Calculated properties

We ran DFT-PBEsol on an Ag dopant on a Pt site (Ag_Pt) in MgPt2In [P4/mmm] (1 out of 16) and found that its substitution energy is 1.27 eV. When a (110)-oriented surface of PtIn5 [I4/mcm] (7.0 Å thick) is calculated with PET-OMat-S (machine-learned potential), the γ_surf is 0.42 J/m². When a neutral Sc antisite on the Mg site (Sc_Mg) in MgSc2Mn [P4/mmm] (calculated in a cell of 32 atoms) is calculated with DFT-PBEsol (remark: doubtful), the net μ_spin per cell is 6.865 μ_B. When Ca2CdO3 [Immm] is calculated with DFT-PBEsol, the shear sound speed (polycrystalline) is 3.631 km/s and the Debye temperature from elastic constants is 508.3 K. We ran r2SCAN+rVV10 on a Cr dopant on a Mo site (Cr_Mo) (15-fold site) in Mo4Ni3 [Cmmm] (1 out of 16) (remark: doubtful: the cells may be in different spin or electronic states, so their differences needn't come from the stated change) and found that its DOS within ~0.4 eV of EF is 0.936 states/eV per atom. When a (001)-oriented surface of Ru2ZnO6 [P42/mnm] (9.1 Å thick) is calculated with DFT-PBEsol, the WF is 5.51 eV. We ran SevenNet-0 (machine-learned potential) on a Pd dopant on a Rh site (Pd_Rh) (site 1 of 3) in Sc2Ir3Rh3B4 [P2/m] (1 out of 6) and found that its substitution energy is 0.21 eV. We ran HSE06+D3 on a 2D sheet of MgPbBr4 [P2/m] (2 layers thick) and found that its mean NN distance is 2.755 Å, its z_max − z_min of the atomic positions is 9.686 Å and its average interlayer spacing is 6.462 Å. We ran DFT-PBEsol on a (11-20)-oriented surface of Pt3Cu4 [R3m] (5.3 Å thick) and found that its WF is 4.99 eV. We ran hybrid DFT (HSE06) on the (110) surface of Zr3Fe [P4/mmm] (9.0 Å film) (remark: doubtful) and found that its magnetization M is 0.11 μB/atom. We ran DFT (r2SCAN) on the (100) surface of VRh4Pt4 [I4/mmm] (8.1 Å film) and found that its WF is 4.63 eV. We ran OFR2 on a neutral Pt antisite on the Ir site (Pt_Ir) (next to 10 Ir and 2 Pt) in Ir7Pt [Fm-3m] (calculated in a cell of 32 atoms) and found that its DOS within ~0.4 eV of EF is 1.103 states/eV per atom. When a (100)-oriented surface of LaCoIrGe2 [I-4m2] (8.2 Å thick) is calculated with DFT-PBEsol, the DOS within ~0.2 eV of EF is 0.656 states/eV per atom. When Sc4TeSe5 [C2] is calculated with hybrid DFT (HSE06), the calculated band-gap energy is 1.75 eV. When Ag4Cu [P4/nmm] is calculated with DFT (r2SCAN), the a is 2.894 Å, the unit cell dimension c is 19.28 Å, the D_calc is 10.18 g cm⁻³, the mean NN distance is 2.765 Å and the shortest interatomic distance is 2.679 Å. When a (11-20)-oriented surface of In4NP3 [P3m1] (8.0 Å thick) is calculated with HISS, the ionization potential (IP) is 5.95 eV. We ran BEEF-vdW on a (10-10)-oriented surface of Rh2NiZn3 [P-3m1] (10.8 Å thick) and found that its WF is 4.78 eV. We ran EAM (force field) on Au9Cu2Ag [Cmmm] and found that its Voigt–Reuss–Hill shear modulus is 33.64 GPa, its Young's modulus (Voigt–Reuss–Hill average) is 94.27 GPa, its Γ-point frequency of the computational cell's topmost phonon branch is 163.8 cm-1, its excess enthalpy over a mechanical mixture of P4/mmm Au3Cu and P4/mmm Au3Ag is 8.095 meV per atom, its Poisson's ratio (Voigt–Reuss–Hill average) is 0.401 and its longitudinal sound velocity vl (polycrystalline) is 3.440 km/s. When a Bi dopant on a Hg site (Bi_Hg) in AgHg2TlS4 [I-42m] (12.5% Bi-doped) is calculated with hybrid DFT (HSE06), the calculated largest spacing between adjacent energy levels near the Fermi level is 0.709 eV and the calculated energy gap between occupied and unoccupied states is 0.000 eV. We ran DFT (r2SCAN) on a neutral Co vacancy (site 1 of 4) in Ti3NbCo8 [Cm] (36-atom cell) (remark: doubtful: the result may have an error that comes from the set-up or the analysis) and found that its average outward displacement of the defect's nearest neighbors is -0.130 Å. When a S dopant on a Se site (S_Se) (next to 1 Cr and 2 V) in V3CrSe8 [R-3m] (1 out of 16) is calculated with rVV10, the a is 6.780 Å, the unit cell dimension c is 18.92 Å, the average bond length at the dopant site (3 nearest neighbors) is 2.338 Å and the volumetric strain based on volume per atom is -0.335 %. When a Cr dopant on a Hg site (Cr_Hg) in stannite-type Cu2HgSnTe4 (1 out of 4) is calculated with DFT-PBEsol (remark: doubtful: the moment doesn't fit the electron count, so bands are partly filled on this k-mesh), the net μ_spin per cell is 3.898 μ_B and the maximum atom-resolved spin moment is 3.570 μ_B. When a Cd dopant on an Au site (Cd_Au) in YAu4 [C2/m] (1 out of 24) is calculated with DFT (r2SCAN), the substitution energy is 0.16 eV. When the (10-10) surface of La3Rh2PtSn3 [P-62m] (6.5 Å film) is calculated with vdW-DF2 (remark: doubtful: it includes the strain energy of another functional's geometry), the γ_surf is 0.84 J/m².